Q: What does ωB97X-D3(BJ) give for the transition state of the gas-phase abstraction Ir(Me-amd)(CO)2 + O → Ir(CH3NC(CH3)NCH2)(CO)2 + OH (triplet path; Me-amd: N,N'-dimethylacetamidinate)?
A: The distance between the C and H atoms of the bond being broken is 1.30 Å, the C–H Mayer BO (bond being broken) is 0.59, the d(O–H) of the forming bond is 1.26 Å and the Mayer bond index for the forming O-H bond is 0.42.

Q: What does rev-vdW-DF2 give for an ordered monolayer of the silanetriol C4H12O3Si (O-H* + R-Si(OH)3 → O-Si(OH)2R* + H2O, R = butyl) on hydroxylated rutile SnO2(110), with 4.7 terminal OH and 4.7 bridging OH per nm² (4.66 molecules per nm², 2 per cell) (remark: not checked against measurements; sensitive to the slab's thickness; the silanes aren't cross-linked; includes a rearrangement of the surface)?
A: The energy of reaction per attached molecule starting from the unfunctionalised substrate and the gas (negative if downhill) is -0.57 eV and the monolayer formation energy per unit area from the uncoated surface and the gas (negative if favourable) is -2.7 eV/nm².